Calculated properties

| Crystal | Case | Theory | Remark | Result |
|---|---|---|---|---|
| a-InGaZnO₄ | O atom (bonded to 2 In and 2 Ga at 1.92 to 2.16 Å), undefected host, quenched structure no. 5 | r2SCAN with semicore states | such values missed their lab check; a learned potential made the glass | NQCC C_Q for ¹⁷O 2.49 MHz |
| bare (110) face of tungsten | MoCl5 adsorbed on a full inhibitor layer of methanesulfonic acid (bound by MeSO3H → CH3SO3* + ½ H2; 6.1 per nm²), 1.48 nm² slab cell, gas phase at 10 Pa | transition-state theory on r2SCAN+rVV10 | not checked against measurements; each molecule is taken to wait as the bound ion; the adsorbed precursor is ionized, so this holds only at about one per cell; with estimated vibrations | log10 of the equilibrium fractional coverage by the intact molecule at 400 °C, ignoring reactions 0.0 |
| hydroxylated m-ZrO₂(1̄11) with 4.5 bridging OH/nm² | reaction [C4H9S]* + HfCl4 → Cl* + [C4H9S]HfCl3 at a full inhibitor layer of butanethiol (bound by BuSH + OH* → C4H9S* + H2O; 3.0 per nm²), less one molecule per cell,, 1.33 nm² slab cell, gas phase at 10 Pa | transition-state theory on r2SCAN+rVV10 | not checked against measurements; from a constrained structure, not a true saddle; the adsorbed product is only the whole precursor, with a bridging ligand; the products lie above the transition state; the top may be a constrained point on the way into the layer; with estimated vibrations | log10(net TOF / s⁻¹) at 150 °C, without competing reactions -18.5; log10(net TOF / s⁻¹) at 250 °C, without competing reactions -11.2; log10(net TOF / s⁻¹) at 350 °C, without competing reactions -6.2 |
| the gas-phase dissociation EtCHO → CH3CHCHO + H | parent molecule: propanal | ωB97M-V//ωB97X-D3(BJ) | not checked against measurements | BDE at 0 K 3.77 eV |
| the reaction CHC* → C2* + H* on Ru(0001) precovered with 5.9 N per nm² | 1.02 nm² cell | optB88-vdW//rev-vdW-DF2 | not checked against measurements; the layer rearranges into a higher form than its reference, and a lower one may exist | ΔE of reaction with adsorbates at infinite separation 0.72 eV |
| amorphous In-Ga-O with In:Ga = 1:5 | Ga atom (bonded to 5 O; 3.05 Å from the defect) at an O vacancy holding two H (charge +2; as one H on metal and a hydroxyl; the missing O was bonded to 1 In and 3 Ga; nearest metals Ga at 1.9 Å, Ga at 2.2 Å, Ga at 2.3 Å, In at 2.5 Å and Ga at 3.6 Å) | r2SCAN | such values missed their lab check; a learned potential made the glass; the sign means little, as η is near 1 | quadrupole interaction constant C_Q of the ⁷¹Ga nucleus 16.7 MHz; asymmetry parameter η of the electric field gradient tensor 0.96 |
| α-quartz SiO2(0001) with 9.7 geminal silanols per nm² | etch step (*O)2SiF2 + FNO(g) → (*O)SiF3 + *ONO (FNO breaking the Si-O back bond), 1.44 nm² cell | RPBE//r2SCAN+rVV10 | r2SCAN+rVV10 missed its lab check on barriers; a lower path may exist | intrinsic activation barrier (referenced to the adsorbed reactants) 1.55 eV; ETS (relative to separated reactants) 1.51 eV; back-reaction barrier 0.24 eV |
| dissociation of adsorbed HCHO into adsorbed HCO and H on Mo/N-terminated β-Mo₂N(001) | - | r2SCAN+rVV10//rev-vdW-DF2 | the same calculation in rev-vdW-DF2 missed its lab check | activation energy (Ea) relative to the adsorbed reactant state 0.42 eV; transition-state energy relative to the gas-phase reactant -2.12 eV |
| a free-standing (110) film of 8 cation layers cut from polar orthorhombic (Pca21) Hf0.5Zr0.5O2 | polar axis c, Hf and Zr in alternate planes, 2×1 cell, bare | r2SCAN on r2SCAN+rVV10 geometries | not checked against measurements | surface energy σ (mean of both faces) 1.72 J m-2; energy difference E − Em (m: bulk monoclinic P21/c phase) 549.9 meV per cation; parent-crystal ΔE vs. bulk monoclinic (P21/c) 55.3 meV per cation; size of the vacuum-level shift from one face to the other 0.00 eV |
| gas-phase reaction SbH2Me → SbH + CH4 | - | r2SCAN-D4//PBE0-D3(BJ) | not checked against measurements; the products need a change of spin | one-step activation enthalpy at 298 K 176.6 kJ/mol |
| a single Mo adatom on monolayer WS2 | - | PBEsol | the same calculation in r2SCAN+rVV10 missed its lab check on barriers; assumes that the spin changes freely along the path; functionals disagree on its spin | ΔE_hop, easy direction 0.630 eV |
| near-interface O vacancy in SiO₂/4H-SiC(112̄0) | layer: amorphous SiO₂, distance from interface 1: 2.0 Å, bonded atoms: 2 Si | r2SCAN | one site in one model; shallow levels aren't counted; the carrier is trapped on other atoms nearby | stable charge state at the VBM of 4H-SiC 0.00 e; stable charge state for EF at the 4H-SiC conduction band minimum -1 e |
| gas-phase dissociation ZrCp(NH2) → Zr(NH2) + Cp | - | ωB97M-V//ωB97X-D3(BJ) | not checked against measurements; a ground state's spin is unsure | BDE at 0 K 4.45 eV |
| Mg-doped polar orthorhombic ZrO₂ (Pca2₁) with Mg on 3.12% of cation sites and charge-compensating vacancies on 1.56% of O sites | (111) thin film, in-plane biaxial strain -2%, one Zr₃₁MgO₆₃ quasirandom supercell, homogeneous ferroelectric switching along the Pbcm path in which O²⁻ penetrates the cation planes | r2SCAN | the same calculation in r2SCAN+rVV10 missed its lab check; real films switch at far lower fields | intrinsic coercive field for forward switching, from the steepest slope of the energy path 13.5 MV/cm; backward-switching intrinsic Ec, from the steepest gradient of the energy–polarization path 14.0 MV/cm |
| the gas-phase reaction ScPhCl2 → ScCl2 + Ph | - | r2SCAN-D4//PBE0-D3(BJ) | not checked against measurements | bond dissociation enthalpy (BDE) at 298 K 316.9 kJ/mol |
| an O vacancy with 2 N in place of 2 O beside it near the interface of amorphous Al2O3 on amorphous InGaZnO4 | 1.2 Å into the amorphous Al2O3 from interface 1 | r2SCAN | one site in one model; a metastable level in HSE06; the glass itself may hold the carrier; includes a wider rearrangement of the stack; an unsure charge correction; the same calculation in HSE06 missed its lab check | +2/+1 trap level above the valence band edge of amorphous InGaZnO₄ 0.57 eV |
| Pb adatom on free-standing 1H-TaS₂ monolayer with a Ta monovacancy | at the first-order saddle point of the penetration path | rev-vdW-DF2 | - | vertical distance from the sheet midplane 1.69 Å; QTAIM charge of Pb 0.98 e; atomic moment of lead by Hirshfeld analysis 0.00 μ_B; N↑ − N↓ 0 μ_B; nearest-neighbour Pb–S distance 2.55 Å; ΔE_def(sheet) 1.61 eV |
| Mo(C₂H₄)Cl₃* dissociation into MoCl₃* and C₂H₄* on Mo(110) | - | RPBE//rev-vdW-DF2 | this method puts whole depositions too far uphill | ΔE of reaction with adsorbates at infinite separation 0.23 eV |
| HF₂⁻ attack on a Hf(OH)₃-OHf(OH)₃ cluster representing HfO₂ with Hf–O bond rupture in aqueous medium | 2 additional explicit water molecules, 1 M etchant, pathway in which the metal first binds the incoming group | r2SCAN-D4/SMD//B3LYP-D4 | this method missed its lab check; the metal has fewer neighbors than in many solids, so may react far more easily than its film; the metal may hold too few waters; ωB97M-V's barriers on metals are below measured ones; forms with a further bridge, which can be much lower, were left out | Gibbs free energy of activation ΔG‡ at 25 °C for the greatest climb from the reactants or any previously reached minimum 58.2 kJ/mol; log10 k (Eyring, per bond, k in s⁻¹, 25 °C, 1 M etchant) 2.6 |
| Ca–In pair (neutral atoms, isolated) | lowest-lying state found, classical elastic scattering, repulsive part of the interaction, In initially at rest, vs. Ca lab kinetic energy | scalar-relativistic r2SCAN | not checked against measurements | elastic stopping cross section at 135 eV 236 eV Å²; elastic stopping cross section at 405 eV 414 eV Å²; elastic stopping cross section at 1349 eV 724 eV Å²; elastic stopping cross section at 4047 eV 1090 eV Å² |
| Si₂N₂O (amorphous) | one Kr atom, energetically preferred site in one glass model, centered 2.4 Å from the nearest atom of the unperturbed network, closest approach Kr–O at 2.65 Å | r2SCAN on r2SCAN+rVV10 geometries | not checked against measurements; a learned potential made the glass | E_sol (vs. free gas, < 0 if bound) 1.76 eV |
| Ta_Mo point defect in suspended monolayer 2H-MoTe₂ | - | dielectric-dependent range-separated hybrid r2SCAN | depends on the cell's size; a charge is only barely stable; such values missed their lab check | charge-state transition level (0/+1) referenced to the VBM 0.07 eV; charge-state transition level (0/+1) under the CBM 1.83 eV; vacuum-referenced (+1/0) charge transition level -5.33 eV |
| gas-phase dissociative electron attachment e⁻ + GaMe2F → GaMeF + CH3⁻ | - | CCSD(T)//ωB97X-D3(BJ) | not checked against measurements | thermochemical threshold at 0 K 3.19 eV |
| Ta(110) with 0.8×10¹⁴ cm⁻² Cl adsorbed on the terrace | etch step *TaCl3 + *Cl → TaCl4(g) (the Ta is an adatom, and takes Cl from the terrace), cell area 1.23 nm² | r2SCAN+rVV10 | not checked against measurements; a higher saddle may lie on the way; the open-shell product is less sure | highest overall barrier between any state and a later state, with the desorption step counted 5.85 eV |